When the H_{i}–Al_{Y} complex in cubic Y2O3 (net charge +1, at the Y lattice position having 6 O atoms 2.25 to 2.33 Å away) is calculated with r²SCAN (remark: such values missed their lab check), the initial-state chemical shift of the oxygen 1s binding energy for one atom 1.4 Å from the centre of the defect, referenced to the perfect lattice is 0.81 eV, the initial-state chemical shift of the oxygen 1s binding energy for one atom 1.8 Å from the centre of the defect, referenced to the perfect lattice is 1.44 eV, the initial-state chemical shift of the oxygen 1s binding energy for one atom 2.2 Å from the centre of the defect, referenced to the perfect lattice is 0.48 eV, the initial-state chemical shift of the oxygen 1s binding energy for one atom 2.3 Å from the centre of the defect, referenced to the perfect lattice is 0.46 eV, the initial-state chemical shift of the oxygen 1s binding energy for one atom 2.8 Å from the centre of the defect, referenced to the perfect lattice is 0.59 eV and the initial-state chemical shift of the oxygen 1s binding energy for one atom 3.1 Å from the centre of the defect, referenced to the perfect lattice is -0.28 eV.
When the Ga_{Zr}–Al_{Zr} complex in monoclinic ZrO2 (in the q = 0 charge state) is calculated with r²SCAN (remark: such values missed their lab check), the initial-state chemical shift of the oxygen 1s binding energy for one atom 4.9 Å from the centre of the defect, referenced to the perfect lattice is 0.30 eV.
When the W_{Hf}–Ca_{Hf} complex in monoclinic HfO2 (P2_1/c) (in the q = 0 charge state) is calculated with r²SCAN (remark: such values missed their lab check), the initial-state chemical shift of the oxygen 1s binding energy for one atom 1.2 Å from the centre of the defect, referenced to the perfect lattice is 0.59 eV, the initial-state chemical shift of the oxygen 1s binding energy for one atom 1.4 Å from the centre of the defect, referenced to the perfect lattice is 1.14 eV, the initial-state chemical shift of the oxygen 1s binding energy for one atom 2.4 Å from the centre of the defect, referenced to the perfect lattice is 1.25 eV, the initial-state chemical shift of the oxygen 1s binding energy for one atom 2.6 Å from the centre of the defect, referenced to the perfect lattice is -0.70 eV, the initial-state O 1s BE shift vs. pristine bulk (one atom at 2.7 Å from the defect center, lower-valued of 2 distinct environments there) is -0.29 eV and the O 1s BE shift vs. defect-free bulk in the initial-state approximation (single atom 2.7 Å from the defect centre, higher-valued of 2 environments at this distance) is 0.15 eV.